DFT results

[GAM] Ru5Mo2W (Fmm2): DOS within ~0.4 eV of EF = 0.889 states/eV per atom
[r2SCAN+rVV10] Sn3Si3N8 (C2), Ga substituting for Si (site 2 of 2), 1 in 6: net spin magnetisation per cell = 1 μB, max. atomic spin moment ms = 0.130 μB
[r²SCAN] PbCdAsSb (Cm): bulk modulus K = 41 GPa
[r²SCAN] AuLa2(001) surface (Pnma), 18.8 Å thick layer: surface energy = 0.82 J m⁻²
[rev-vdW-DF2] CrSb3S8 (R-3m), sheet, 2 layers: work function = 5.57 eV
[HSE06] Ru3V(10-10) surface (P6_3/mmc), 9.3 Å thick layer: work function = 4.53 eV
[rVV10] TiS5 (Cmcm): E_f = -0.72 eV atom⁻¹
[r2SCAN+SOC] Sc4Rh7Ge6 (Im-3m): DOS within ~0.4 eV of EF = 0.411 states/eV per atom
[GGA-PBEsol] FeGa4Al (I4/mcm), Cd substituting for Al, 1 in 4 (remark: doubtful): energy of substitution = 1.06 eV
[PBEsol+SOC] UOSe (P4/nmm), Cl_Se, 25% Cl substitution (remark: doubtful): DOS within ~0.4 eV of EF = 1.624 states/eV per atom
[r²SCAN] CaSc2In9 (P4/mmm), neutral Sc interstitial, 24-atom cell: largest displacement magnitude among host-lattice atoms = 0.825 Å
[GGA-PBEsol] In3Yb, (111) film, ca. 8 Å thick: lattice parameter along the a axis = 6.444 Å, avg. NN distance rNN = 3.203 Å, vertical height h between the lowest and highest atoms = 5.393 Å